{"formula": "15R-ZnS", "sg": "R3m", "case": "electrons", "xc": "HSE06 + spin-orbit coupling", "S (900 K, doping 1e+18 cm⁻³) [μV/K]": -434, "S (900 K, doping 1e+19 cm⁻³) [μV/K]": -242}
{"formula": "Y5Co2Ag", "sg": "I4/mcm", "xc": "DFT-r2SCAN", "mean spins by Hirshfeld partitioning (Co) [μB]": 0.86}
{"formula": "ZrCo", "sg": "Pnma", "xc": "DFT-r2SCAN", "remark": "The state that began with all its spins parallel has lost its moments, and lies 24 meV per spin above this order in r2SCAN, which is far less than parallel spins do in the model. So its spins don't follow the model, and none of these values can be relied on", "mean spins by Hirshfeld partitioning (Co) [μB]": 0.88}
{"formula": "platinum ditelluride", "sg": "R-3m", "xc": "r²SCAN+rVV10", "zz component of the Pt electric-field-gradient tensor in its principal axis system [×10²¹ V/m²]": 8.14, "asymmetry parameter of the electric field gradient at Pt": 0.00}
{"formula": "Ag2MgO4", "sg": "I41/a", "xc": "GW (G₀W₀@r²SCAN)", "theoretical smallest valence-to-conduction band separation at the same k-point [eV]": 2.09, "quasiparticle weight at the valence band maximum": 0.67, "quasiparticle weight at the conduction band minimum": 0.71, "bandgap calculated with spin–orbit coupling (SOC) [eV]": 2.07, "theoretical minimum direct band gap with spin-orbit coupling [eV]": 2.07}
{"formula": "Pb2ZrTiO6 (110) [perovskite (100)] on top of KMgF3 (100)", "xc": "r²SCAN+rVV10", "dipole-induced potential shift at the interface [eV]": 1.63}
{"formula": "Ti2RhAuAl2", "sg": "P-6m2", "xc": "DFT-r2SCAN", "zz component of the Au electric-field-gradient tensor in its principal axis system [×10²¹ V/m²]": 24.9, "asymmetry parameter of the electric field gradient at Au": 0.05, "Au quadrupolar coupling constant CQ (absolute value) [MHz]": 330, "max. NQR freq. (Au) [MHz]": 165}
{"formula": "potassium arsenide", "sg": "P6_3/mmc", "xc": "r²SCAN + spin-orbit coupling", "remark": "The undoped crystal's own electrons and holes change the coefficient by 10 μV/K or more up to 10¹⁹ per cm³ at 600 K and up to 10²⁰ at 900 K, and the second set's often at heavier doping and lower temperature too. Those values, of which some even have their sign reversed, hang on the gap, and on giving electrons and holes the same relaxation time. r2SCAN usually makes a gap too narrow. HSE06 gives these bands a gap of 0.71 eV; The holes are so heavy that they may hop rather than move in bands, which the calculation assumes", "undoped Seebeck coefficient at 300 K [μV/K]": -751}
{"formula": "La6CoAu2", "sg": "P21/c", "xc": "DFT-r2SCAN", "zz component of the Au electric-field-gradient tensor in its principal axis system [×10²¹ V/m²]": 11.6, "asymmetry parameter of the electric field gradient at Au": 0.84}
{"formula": "Ba2PdF6 (100)/PbS (100) interface", "xc": "r²SCAN+rVV10 with HSE06 band edges", "remark": "this method missed its lab check", "CBO (Ba2PdF6 relative to PbS) [eV]": 0.71}
{"formula": "Cs3AuSe", "sg": "P21/m", "xc": "r²SCAN+rVV10", "zz component of the Au electric-field-gradient tensor in its principal axis system [×10²¹ V/m²]": -26.5, "asymmetry parameter of the electric field gradient at Au": 0.77, "Au quadrupolar coupling constant CQ (absolute value) [MHz]": 350, "max. NQR freq. (Au) [MHz]": 191}
{"formula": "Mg3As2", "sg": "Ia-3", "case": "Mn on Mg's site, in the growth that favours it most", "xc": "r²SCAN with HSE06 band edges", "remark": "further charges may be stable", "energy of formation for net charge +1 with the electron chemical potential at the VBM [eV]": 0.24, "energy of formation for net charge 0 with the electron chemical potential at the VBM [eV]": 0.24}
{"formula": "ordered CuIn0.5Al0.5Te2", "sg": "I-42m", "case": "neutral V_{Al}, μ_Al at the Al-rich limit", "xc": "r²SCAN+rVV10", "defect formation energy (no ionic relaxation) [eV]": 2.66}
{"formula": "HfFeCo2B", "sg": "P4/mmm", "xc": "r²SCAN + spin-orbit coupling", "magnetocrystalline anisotropy K [MJ/m³]": 3.19, "MAE [meV per magnetic atom]": 1.1, "magnetocrystalline anisotropy field μ₀H_A [T]": 27, "magnetic hardness parameter √(K/(μ₀M_s²))": 6.64, "upper limit of the energy product [kJ/m³]": 18}
{"formula": "Cs3OsO5", "sg": "Cmcm", "case": "189Os Mössbauer spectrum", "xc": "DFT-r2SCAN", "Os quadrupole coupling constant [mm/s]": -38.08, "zz component of the Os electric-field-gradient tensor in its principal axis system [×10²¹ V/m²]": -53.5, "asymmetry parameter of the electric field gradient at Os": 0.51}
{"formula": "BaCuSF", "sg": "P4/nmm", "case": "on the r2SCAN structure", "xc": "G₀W₀@HSE06", "theoretical band gap Eg [eV]": 3.55, "expt.": "band gap 3.2 eV (P4/nmm, 298 K, bulk, undoped)"}
{"formula": "CoZr2S4", "sg": "Cm", "xc": "DFT-r2SCAN", "rms vibrational amplitude of Co in the a direction at 298 K [Å]": 0.085, "√⟨u_b²⟩ of Co at 298 K [Å]": 0.094, "rms displacement of Co along c at 298 K [Å]": 0.085, "rms vibrational amplitude of Zr in the a direction at 298 K [Å]": 0.084, "√⟨u_b²⟩ of Zr at 298 K [Å]": 0.076, "rms displacement of Zr along c at 298 K [Å]": 0.075}
{"formula": "Ra4LuMn3O12", "sg": "R-3m", "xc": "DFT-r2SCAN", "magnetic Curie temperature [K]": 70, "magnetic ordering temperature in the mean-field approximation [K]": 99, "Weiss temperature θW [K]": 97, "magnon band width [meV]": 33, "spin-wave stiffness constant D [meV Å²]": 70, "exchange stiffness coefficient [pJ/m]": 0.79}
{"formula": "Sc3CoRu2Sn3", "sg": "P-62m", "xc": "r²SCAN + spin-orbit coupling", "magnetocrystalline anisotropy K [MJ/m³]": 0.25, "MAE [meV per magnetic atom]": 0.25}
{"formula": "α-quartz germanium dioxide", "case": "Y_{Ge}-Y_{Ge} complex", "xc": "DFT-r2SCAN", "metastable (0/-1) defect level above the top of the valence band [eV]": 2.29}
{"formula": "IrSbS", "sg": "Pbca", "case": "Sb vacancy", "xc": "DFT-HSE06", "(0/-1) defect level above the top of the valence band [eV]": 1.04, "(0/-1) defect level below the bottom of the conduction band [eV]": 1.04, "(-1/-2) defect level above the top of the valence band [eV]": 1.32, "(-1/-2) defect level below the bottom of the conduction band [eV]": 0.76, "(-2/-3) defect level above the top of the valence band [eV]": 1.89, "(-2/-3) defect level below the bottom of the conduction band [eV]": 0.19}
{"formula": "Ca2Ni3IrP4", "sg": "P-4m2", "xc": "DFT-r2SCAN", "zz component of the Ir electric-field-gradient tensor in its principal axis system [×10²¹ V/m²]": -13.1, "asymmetry parameter of the electric field gradient at Ir": 0.00}
{"formula": "Ca3Ag3Au2", "sg": "P-62m", "case": "197Au Mössbauer spectrum", "xc": "DFT-r2SCAN", "Au quadrupole splitting [mm/s]": 2.30, "zz component of the Au electric-field-gradient tensor in its principal axis system [×10²¹ V/m²]": 21.6, "asymmetry parameter of the electric field gradient at Au": 0.00}
{"formula": "SrAu2P4", "sg": "Fddd", "xc": "DFT-r2SCAN", "Au quadrupolar coupling constant CQ (absolute value) [MHz]": 1003, "max. NQR freq. (Au) [MHz]": 502}